Calculated properties

Task: estimate the r2SCAN meta-GGA result for CaPt4Au8 in C2/m.
Answer: mean density of states in a window of roughly ±0.4 eV centred on EF 0.433 states/eV per atom

Q: What does r2SCAN meta-GGA give for La2Pd2SiGe3 in No. 38?
A: The mean density of states in a window of roughly ±0.4 eV centred on EF is 0.399 states/eV per atom and the energy of mixing ΔE_mix (reference states: LaPdGe2 and LaPdSi2, both in space group Cmcm) is 14.22 meV atom⁻¹.

Task: estimate the HSE12s result for Mg2RuPt9 in No. 123.
Answer: mean density of states in a window of roughly ±0.4 eV centred on EF 0.606 states/eV per atom

Q: What does DFT-LDA give for Co3Pd2Ni3 in No. 156?
A: The mean density of states in a window of roughly ±0.4 eV centred on EF is 1.215 states/eV per atom, the spin polarization near the Fermi level is -66.34 % and the maximum local spin moment is 1.783 Bohr magnetons.

Task: estimate the r2SCAN meta-GGA result for a cadmium-on-copper substitution in Mg2IrCuO6 in No. 146 (1 out of 4).
Answer: mean density of states in a window of roughly ±0.4 eV centred on EF 0.572 states/eV per atom

Task: estimate the r2SCAN meta-GGA result for Ag5Al6 in No. 12.
Answer: mean density of states in a window of roughly ±0.4 eV centred on EF 0.279 states/eV per atom

Q: What does HSE06 hybrid DFT give for a neutral silver vacancy (9-fold site) in Sc3Ag4Ge2 in No. 157 (27-atom supercell)?
A: The mean density of states in a window of roughly ±0.4 eV centred on EF is 0.400 states/eV per atom.

Q: What does r2SCAN+SOC give for a neutral hydrogen interstitial defect in Mg2TaPd9 in No. 123 (24-atom supercell)?
A: The mean density of states in a window of roughly ±0.4 eV centred on EF is 0.593 states/eV per atom.

Q: What does DFT (PBEsol) give for a lead-on-magnesium substitution in Ca3MgN in No. 221 (1 out of 8)?
A: The mean density of states in a window of roughly ±0.4 eV centred on EF is 0.666 states/eV per atom.

Task: estimate the rVV10 result for a palladium-on-indium substitution (site 1 of 2) in In3Te4 in No. 166 (1 out of 12).
Answer: mean density of states in a window of roughly ±0.4 eV centred on EF 0.393 states/eV per atom

Q: What does BEEF-vdW give for a neutral nickel vacancy in IrNi2Ge in No. 123 (32-atom supercell)?
A: The mean density of states in a window of roughly ±0.4 eV centred on EF is 0.933 states/eV per atom.

Task: estimate the DFT (PBEsol) result for Al substituting for Fe in cubic BaFeO3 in Pm-3m (1 in 7).
Answer: mean density of states in a window of roughly ±0.4 eV centred on EF 0.218 states/eV per atom, spin polarization near the Fermi level -14.45 %, net magnetic moment of the simulation cell (spin only) 21.8 Bohr magnetons and maximum local spin moment 2.765 Bohr magnetons